Computed values

r2SCAN+rVV10 gives a surface O atom (bonded to 2 Zn, and to C of the adsorbate; 0.8 Å below the adsorbate-free surface's top heavy atom) beside intact adsorbed hexafluorobutadiene on bare a-InGaZnO4 surface (surface coverage 0.86 nm⁻²) (remark: one small patch, and a learned potential made the glass; a bond of the surface opens) a shortest O-Zn bond distance of 1.90 Å, a longest O–Zn bond of 1.96 Å and an O(surface)-C(adsorbate) bond distance of 1.36 Å.
PBEsol on r2SCAN+rVV10 geometries gives a free-standing (-111) film of 6 cation layers cut from monoclinic (P21/c) Hf0.5Zr0.5O2 (Hf and Zr in alternate planes, bare, doped with 2 Y for Hf and 1 O vacancy per 44 Å² cell, dopants in the second cation layer) (remark: not checked against measurements; includes a move of the O vacancy to the surface) a dopant formation energy with bixbyite Y2O3 as source and monoclinic HfO2 as sink of 0.191 eV per Y and a doping-induced shift of the dopant-side vacuum level relative to the far-side vacuum level of -0.71 eV.
HSE06 (relaxed in HSE06) gives N_O in amorphous In-Ga-Zn-O (In:Ga:Zn = 5:1:6) (O site, bond lengths before defect formation: 1.82 Å to Ga, 1.85 Å to Zn, 2.06 Å to In, ε_F at CBM, vs. ½N2 and ½O2) (remark: a learned potential made the glass; not checked against measurements, and a related check on crystals missed; one site in one model) an E^f (q = +1) of 4.80 eV, an E^f (q = 0) of 4.46 eV and an E^f (q = -1) of 3.88 eV.
r2SCAN predicts that an In atom (bonded to 5 O; 3.57 Å from the defect) at an O vacancy (charge 0; the missing O was bonded to 3 In and 1 Ga; nearest metals In at 1.8 Å, Ga at 1.9 Å, In at 2.6 Å, In at 3.4 Å and In at 3.6 Å) in amorphous In-Ga-Zn-O (In:Ga:Zn = 2:1:1) (remark: such values missed their lab check, which had only other elements; a learned potential made the glass; the sign means little, as η is near 1) has a nuclear quadrupole interaction constant C_Q(¹¹⁵In) of -178 MHz and a η_Q of 0.96.
HSE06 on r2SCAN+rVV10 geometries gives a T-phase (P42/nmc) ZrO2 (001) film with 6 layers of metal ions and vacuum on both sides (indexing cell 3.6 Å × 3.6 Å × 5.2 Å, O-to-NH substitution density of 2 per 26 Å² per side) (remark: this method missed its lab check; sensitive to the arrangement of H; the k-mesh can miss a band edge) an ionisation potential from the bulk valence band maximum averaged over the two faces of 6.81 eV.
scalar-relativistic r2SCAN predicts that an isolated pair of neutral Cd and Sn atoms (lowest electronic state found, spin-unrestricted) (remark: spin-contaminated, so the true ground state's may differ) has a N_α − N_β at R = 0.5 Å of 0.00.
PBEsol + Boltzmann transport with a constant mean free path predicts that LaPt2Si2 (P4/nmm) (DFT-r2SCAN optimised crystal structure) (remark: the same calculation in r2SCAN missed its lab check; the mean Hall coefficient's sign depends on the scattering that is assumed; so anisotropic that a polycrystal's value can lie far from the mean) has an ordinary low-field Hall coefficient R_H for B ∥ a at 295 K (negative for electrons) of -1.50 ×10⁻¹⁰ m³/C, an ordinary Hall coefficient R_0 in the low-field limit (T = 295 K, H ∥ c, negative for electrons) of 0.972 ×10⁻¹⁰ m³/C and a low-field ordinary Hall constant at 295 K, averaged over field directions (positive if hole-like) of -0.677 ×10⁻¹⁰ m³/C.
PBEsol predicts that the band of the antisymmetric Si-C stretch of CH3 bonded to Si (mixed with the rock of CH3 bonded to Si; skeletal bend at Si bonded to two C, N and O; one mode per cell) at the reacting site before the step O-H* + O-SiMe2(NMe2)* → (O)2SiMe2* + HNMe2 (earlier: SiMe2(NMe2)2 binds at O-H and loses NMe2 as HNMe2) on amorphous SiO2 with 4.1 OH/nm² (1.5 nm² supercell) (remark: such values missed their lab check in r2SCAN+rVV10; one small patch, and a learned potential made the glass) has a wave number (harmonic) of 790 cm^-1.
scalar-relativistic ωB97M-V gives an isolated system of one neutral yttrium atom and one neutral zirconium atom (lowest electronic state found, relative to the separated-atom limit) (remark: not checked against measurements) an energy relative to the separated atoms at R = 0.3 Å of 9658.2 eV, an energy relative to the separated atoms at R = 0.35 Å of 6461.8 eV, an energy relative to the separated atoms at R = 0.4 Å of 4556.8 eV, an energy relative to the separated atoms at R = 0.45 Å of 3298.8 eV, an energy relative to the separated atoms at R = 0.5 Å of 2354.1 eV and an energy relative to the separated atoms at R = 0.6 Å of 1289.0 eV.
rev-vdW-DF2 predicts that the reaction AlClF2* → AlF2* + Cl* on Al/Co-terminated CoAl(110) has a d_TS(Al-Cl), breaking bond of 2.62 Å, an imaginary frequency of the transition state (magnitude, rigid slab) of 91 cm^-1, a net QTAIM charge on the adsorbate in the transition state of -0.34 e and a ZPE correction to the forward barrier of -0.02 eV.
HSE06-D3(BJ)//r2SCAN+rVV10 predicts that the etch step (*N)2(*NH)SiF + HF(g) → (*N)(*NH)SiF2 + *NH (HF breaking the Si-N back bond (to *N)) on β-Si3N4(0001) with a mixed termination of 6.0 OH nm⁻² and 6.0 NH nm⁻² (1.50 nm² supercell) (remark: not checked against measurements; the surface is metastable, as it has a lower form) has an E_ads = E(surface + reactant) − E(surface) − E(reactant) of -0.48 eV, an E(product) − E(separated reactants) of 0.27 eV and an E(product) − E(separated reactants) at the best site found of -0.10 eV.
binary-encounter-Bethe (BEB) theory on Hartree-Fock orbitals with an ωB97M-V threshold gives gaseous Sc(SiMe3)Cl2 (name: dichloro(trimethylsilyl)scandium) (remark: not checked against measurements; Hartree-Fock's electronic state may differ from DFT's) an electron-impact TICS at 10 eV of 0.431 Å², an electron-impact TICS at 12 eV of 0.972 Å², an electron-impact TICS at 15 eV of 3.22 Å², an electron-impact TICS at 20 eV of 8.68 Å², an electron-impact TICS at 30 eV of 15.7 Å² and an electron-impact TICS at 50 eV of 21.0 Å².